Task: estimate the DFT-PBEsol result for Mo diffusion along the (10-12)[1-210] symmetric tilt grain boundary in hcp Ru (remark: the same calculation in r2SCAN missed its lab check).
Answer: ΔE for moving the solute from its most stable bulk Ru site to the segregation site (negative = downhill) -0.29 eV

Q: What does RPBE give for W diffusion along the Ru(0001)/Ti-terminated TiN(111) coincidence interface (16:13 heterointerface supercell, azimuthal angle 13.9°, misfit strain of 0.3% and 0.3% accommodated in TiN) (remark: the same calculation in r2SCAN missed its lab check; an idealized interface)?
A: The ΔE for moving the solute from its most stable bulk Ru site to the segregation site (negative = downhill) is -0.09 eV.